Computed values

Formula & Space group & Case & Theory & Remark & Result \\
\hline
gas-phase reaction SiCl3Br → SiCl2Br + Cl & - & - & a collision-limit estimate on ωB97M(2)//PBE0-D3(BJ) & not checked against measurements & log10 k$_{∞}$ (s⁻¹), upper bound, 200 °C -32.2; log10 k$_{∞}$ (s⁻¹), upper bound, 300 °C -23.5; log10 k$_{∞}$ (s⁻¹), upper bound, 400 °C -17.4 \\
elemental silicon-I & - & complex of an interstitial Fe atom and an interstitial H atom, charge +2, spin 3/2, about Cs symmetry, nucleus: Si with 4 Si at 2.34 to 2.36 Å, 4.54 Å from the atom with the most spin & DFT-HSE06 & - & integrated spin magnetization in the atom's Voronoi volume 0.010 electrons; s-orbital spin population in the atom's PAW sphere 0.001 electrons; local p-channel spin population (PAW-sphere projection) 0.004 electrons; d contribution to the site's PAW-sphere spin magnetisation 0.001 electrons \\
interstitial O near the interface of amorphous HfO2 on amorphous InGaZn4O7 & - & 3.3 Å into the amorphous InGaZn4O7 from interface 1, bonded to 1 O + 2 Zn at charge 0, bonded to 1 Hf + 3 Zn at charge -2, Fermi level at the VBM of amorphous InGaZn4O7, against O2 molecules & DFT-r2SCAN & one site in one model; not checked against measurements & formation energy of the 0 charge state 0.98 eV \\
aqueous cleavage of the Si-Si bond of Si(SiH3)(PH2)(OH)-SiH3 (a cluster model of silicon with phosphorus) by OH⁻ & - & explicit solvation by 3 further H2O, 1 mol dm⁻³ etchant, by an associative mechanism & LC-ωPBE-D3(BJ)/SMD//B3LYP-D4 & this method missed its lab check & G$_{rel}$ of the reactant complex (RC) at 25 °C, with the infinitely separated reactants set to zero -14.1 kJ mol⁻¹; activation free energy from the separated reactants to the first transition state (Si–O bond formation) at 25 °C 48.0 kJ mol⁻¹; Gibbs free energy at 25 °C of adduct intermediate Int1 referenced to the infinitely separated reactants 10.8 kJ mol⁻¹; ΔG(TS2, Si–Si cleavage) vs. separated reactants at 25 °C 40.5 kJ mol⁻¹; Gibbs free energy of the second intermediate (bond cleaved, new group on the central atom) relative to the separated reactants at 25 °C 16.6 kJ mol⁻¹; Gibbs free energy of TS3 (H transfer) relative to the separated reactants at 25 °C 18.3 kJ mol⁻¹ \\
the fcc Ir(111) / 1 atomic plane of hcp Ti(0001) / fcc Ir(111) junction & - & listed from the bottom up, matched at 16:13:16 surface cells, strained by up to 1.8%, each crystal's close-packed rows turned from the last one's by 14° then 14°, the two leads twinned & PBEsol with spin–orbit coupling + Landauer transport & the same calculation in r2SCAN missed its lab check on sharp joins of pure metals; an idealized interface; a layer is distorted or partly rebuilt & specific resistance 0.954 fΩ m²; average probability of electron reflection 63.9 %; area-normalised Landauer conductance, G/A 0.6696 ×10¹⁵ S/m² \\
the reaction (CH3)3CN* + O* → CH3C(CH2)(CH3)N* + OH* on Mo(110) & - & - & harmonic transition-state theory on optB88-vdW//rev-vdW-DF2 & the same calculation in rev-vdW-DF2 missed its lab check on barriers & log10 of the forward reaction rate per site in s⁻¹ at unit coverages and 200 °C -4.3; log10 of the forward reaction rate per site in s⁻¹ at unit coverages and 300 °C -1.4; log10 of the forward reaction rate per site in s⁻¹ at unit coverages and 400 °C 0.6; 300 °C reverse rate constant per site at unit coverages, log10(k/s⁻¹) 7.3 \\
bare monoclinic-phase ZrO$_{2}$ ($\bar{1}$11) substrate & - & surface O atom (bonded to 2 Zr, and to Mo of the adsorbate; 0.2 Å above the adsorbate-free surface's top heavy atom) beside intact adsorbed MoO2Cl2, adsorbate coverage of 0.75 per nm² & r2SCAN on r2SCAN+rVV10 geometries & at best metastable, as a reacted form is lower & ground-state partial charge on O from Bader analysis -1.14 e; final-state partial charge on O from Bader analysis, including the charge of the core hole -0.74 e \\
the aqueous equilibrium [AsO2(OH)2]⁻ + C6H6O2 ⇌ [As(C6H4O2)(OH)4]⁻ & - & ligand, in any protonation state: catecholate & DLPNO-CCSD(T)/CBS//B3LYP-D4 plus ωB97M-V/SMD solvation with no outer waters & not checked against measurements, and ωB97M-V/SMD's mean absolute error on binding constants is 8.1 log units & logarithm of the equilibrium constant (log_10 K) at 25 °C -5.3 \\
rutile tin(IV) oxide & - & N-for-O substitution, charge +3, spin 1, about C1 symmetry, nucleus: Sn with 6 O at 1.96 to 2.30 Å, 3.15 Å from the atom with the most spin & DFT-HSE06 & this charge is never the stable one; the isotropic part lacks core polarization & smallest-magnitude principal value of the ¹¹⁹Sn hyperfine tensor -29.3 MHz; ¹¹⁹Sn HFC tensor principal value (second largest in magnitude) -30.6 MHz; tin-119 hyperfine tensor eigenvalue with the largest absolute value -50.9 MHz \\
gas-phase protolysis Pt(MeCp)(CH3)3 + H2O2 → Pt(MeCp)(CH3)2(OOH) + CH4 & - & - & r2SCAN-D4//ωB97X-D3(BJ) & the same calculation in ωB97M-V missed its lab check on transition metals' reaction enthalpies & 298 K reaction enthalpy -27.3 kJ mol⁻¹ \\
cubic nickel monoaluminide (NiAl) & Pm$\bar{3}$m & Ru substituting for Al at the (110) antiphase boundary, fault vector 1/2[1$\bar{1}$1], slid laterally off the ideal configuration & DFT-r2SCAN & not checked against measurements; the reference site may not be converged & E$_{seg}$ at the site nearest the fault plane, negative for binding -0.448 eV \\
aqueous cleavage of the Hf-O bond of Hf(OH)3-OZr(OH)3 (a cluster model of doped or mixed HfO2) by HF2⁻ & - & 3 extra explicit H2O, [etchant] = 1 M, incoming ligand coordinates to the metal first & r2SCAN-D4/SMD//B3LYP-D4 & this method missed its lab check; includes the metal's uptake of water; the metal may hold too few waters; forms with a further bridge, which can be much lower, were left out & free-energy change from the separated reactants to the third intermediate at 25 °C (scissile bond intact, incoming non-water group coordinated to the metal) -133.1 kJ mol⁻¹; TS4 Gibbs energy ΔG referenced to the separate reactants at 25 °C (Hf–O bond rupture) -84.2 kJ mol⁻¹; G(product complex) − G(separated reactants) at 25 °C -121.4 kJ mol⁻¹ \\
monoclinic hafnium(IV) oxide & P2$_{1}$/c & interstitial Ru atom, Δμ$_{i}$ = 0 for all elements, relative to the elemental phases & DFT-HSE06 & a lower state may be missing; a hybrid suits this metal reservoir poorly; not checked against measurements & formation energy in the 0 charge state with the Fermi level at the valence band maximum 4.87 eV; formation energy in the -2 charge state with the Fermi level at the valence band maximum 14.67 eV \\
the gas-phase dissociative ionization e⁻ + PN → P + N⁺ + 2 e⁻ & - & parent molecule: phosphorus mononitride & ωB97M-V//ωB97X-D3(BJ) & not checked against measurements & thermochemical threshold at 0 K 20.81 eV \\
wurtzite gallium mononitride & P6$_{3}$mc & Sb-for-N substitution, charge +1, spin 1/2, about C1 symmetry, nucleus: Ga with 4 N at 1.92 to 1.95 Å, 4.98 Å from the atom with the most spin & DD-PBE0 on HSE06 geometries & the isotropic part lacks core polarization & isotropic hf interaction constant a of ⁶⁹Ga 17.7 MHz; anisotropic part (A∥ − a$_{iso}$)/2 of the ⁶⁹Ga hyperfine interaction 3.61 MHz \\
cubic platinum (Pt) & Fm$\bar{3}$m & adsorbed S* on the (111) facet, S* on the fcc site in the middle of the terrace (CN = 3 to terrace Pt), one adsorbate per 8.3 Å step length, non-reconstructed (332) vicinal slab, 12.8 Å terraces, close-packed B-step with a triangular microfacet & DFT-PBEsol & converged only to about 0.04 eV & work function change relative to the clean surface -0.16 eV \\